DFT (r2SCAN) gives Sn4Ni3 (space group C2/m) (Ni3Sn4-type structure, axes b < c < a, β = 105°, in tension along [100], other stresses relaxed) a distance between the Ni-Sn neighbours that the load stretches most (at 12.5% tensile strain) of 3.151 Å, a distance between the Ni-Sn neighbours that the load stretches most (at 13.1% tensile strain) of 3.199 Å, a distance between the Ni-Sn neighbours that the load stretches most (at 13.8% tensile strain) of 3.249 Å, a distance between the Ni-Sn neighbours that the load stretches most (at 14.1% tensile strain) of 3.292 Å, a distance between the Ni-Sn neighbours that the load stretches most (at 14.4% tensile strain) of 3.414 Å and a distance between the Ni-Sn neighbours that the load stretches most (at 15% tensile strain) of 3.459 Å.